Simulation summary

Calculations on an O atom (bonded to 1 In and 2 Ga; 3.58 Å from the defect) at an O vacancy holding two H (charge 0; as two H on metals; the missing O was bonded to 3 Ga; nearest metals Ga at 1.9 Å, Ga at 2.3 Å, Ga at 2.7 Å, Ga at 3.0 Å and Ga at 3.3 Å) in amorphous ternary oxide containing indium and gallium in a mole ratio of 1 to 2 with r²SCAN (remark: not checked against measurements; a learned potential made the glass; includes a lasting rearrangement of the glass; with the core hole its sign may differ) yield an initial-state ΔBE(O 1s) vs. the O mean in the defect-free film of -1.00 eV and an initial-state ΔBE(O 1s) vs. the same atom without the defect of -0.14 eV.
With rev-vdW-DF2, we obtain for the band of the bend of CH bonded to two C and Mo (mixed with the C-C stretch of CH bonded to two C and Mo; the highest in wavenumber of 6 such; one mode per cell) at the reacting site after the step aniline → NHPh* + H* (aniline dissociates at a bond to H) on bare Mo(110) (1.1 nm² cell) (remark: such values missed their lab check in r2SCAN+rVV10; the product may have lower forms) a harmonic vibrational wavenumber ν̃ of 1338 1/cm.
Calculations on 2D NbOClBr of NbOI2 type with alternating Cl–Br bridge order and metal pairing across Cl (geometry optimization started from a polar phase) with GGA-PBEsol (remark: not checked against measurements) yield a metal-oxygen chain-axis lattice constant of 3.865 Å, a unit-cell length along the halogen-bridged direction of 6.842 Å, a thickness d (outermost atomic plane to outermost atomic plane) of 3.87 Å, a metal-metal distance alternation across the halogen bridges, long minus short of 0.989 Å, an in-plane component of the 2D polarization of 132 pC/m and a Z_eff per metal atom over its polar displacement of 10.2 e.
With HSE, we obtain for a near-interface H_i at the GaN(1-100)/SiO2 interface (d = 5.3 Å from interface 1 into GaN, 1 N bond(s) for q = +1, 3 Ga bond(s) for q = -1) (remark: one site in one model; its depth differs with its charge; this method missed its lab check) a defect transition level (+1/-1) above EV of GaN of 2.78 eV, a depth of the (+1/-1) level below the GaN conduction band minimum of 0.43 eV, a (+1/-1) charge transition level above the VBM of amorphous SiO2 of 3.67 eV and an EC − Et (+1/-1, a-SiO2) of 3.80 eV.
Calculations on wz-CdS (P6_3mc) with 2.78% In substitution on the Cd sublattice, 5.5×10²⁰ cm⁻³ (non-SOC calculation, ordered array of charge-neutral dopants, undoped r2SCAN+rVV10 cell parameters) with LAK on r2SCAN geometries (remark: not checked against measurements) yield a calculated energy gap of the pure host crystal of 2.002 eV.
With r²SCAN, we obtain for an O atom (neighbours Ga at 1.86 Å (which has 4 O), Ga at 1.90 Å (3 O), Ga at 1.92 Å (4 O); 2.38 Å from the defect) at an O vacancy holding one H (charge +1; as H on metal; the missing O was bonded to 2 Ga and 2 Zn; nearest metals Ga at 1.7 Å, Ga at 2.2 Å, Zn at 2.5 Å, Zn at 2.5 Å and Zn at 2.9 Å) in amorphous ternary oxide containing gallium and zinc in a mole ratio of 2 to 1 (remark: such values missed their lab check; a learned potential made the glass) a nuclear quadrupole coupling constant C_Q of ¹⁷O of 6.12 MHz and a quadrupole asymmetry parameter η of 0.59.
With HSE, we obtain for a Ni(Si) center in zincblende SiGe (ordered alloy, ground-state structure in each charge state) (remark: the same atoms are lower as another defect; the spin is unsure; it may have changed its form; not checked against measurements) an ε(0/-1) − E_VBM for the lowest-energy orientation under [110] uniaxial stress at -1% strain of 0.326 eV.
With ωB97X-D3(BJ), we obtain for gaseous TiCl4(AsH3)⁻ (doublet, in loosely held pieces, anion of: (arsine)tetrachlorotitanium) a zero point energy (ZPE) of 0.769 eV.
Calculations on a freestanding 1.14-nm-thick (001)-oriented thin film of TaP [I4_1md, #109] (8 atomic layers thick, inequivalent surfaces, Ta-terminated top covered by an ordered fluorine overlayer at 9 atoms nm⁻², T = 300 K, current ∥ the less conductive in-plane ⟨100⟩ axis) with PBEsol + non-self-consistent spin-orbit coupling on rescaled r2SCAN geometries (remark: not checked against measurements) yield a ballistic electrical conductance per unit width with a rigid -0.2 eV shift of the Fermi level of 4.71 G₀/nm, a ballistic electrical conductance per unit width with a rigid -0.1 eV shift of the Fermi level of 4.36 G₀/nm, a ballistic electrical conductance per unit width with a rigid +0.1 eV shift of the Fermi level of 2.47 G₀/nm and a ballistic electrical conductance per unit width with a rigid +0.2 eV shift of the Fermi level of 1.88 G₀/nm.
Calculations on the Mn(Ga)–Si(Ga) pair in hexagonal GaN (charge 0, Cs symmetry, local vibrational mode: the 8th highest of 8, in a phonon gap) with r²SCAN yield a polar angle θ of the displacement relative to c (defect Si) of 52 degrees.
With HSE, we obtain for an Ag(Al) center in corundum (Al2O3) (charge -1, spin 1/2, about C1 symmetry, nucleus: Al with 6 O at 1.82 to 2.01 Å, 2.83 Å from the atom with the most spin) (remark: the isotropic part lacks core polarization) a ²⁷Al isotropic hyperfine coupling constant of -5.17 MHz and a ²⁷Al anisotropic hyperfine constant b (A∥ = a + 2b) of 0.51 MHz.
Calculations on gaseous Ga(tBu)3 (name: tris(tert-butyl)gallium) with binary-encounter-Bethe (BEB) theory on Hartree-Fock orbitals with an ωB97M-V threshold (remark: this method missed its lab check) yield a peak total electron-impact ionisation cross-section of 35.4 Å².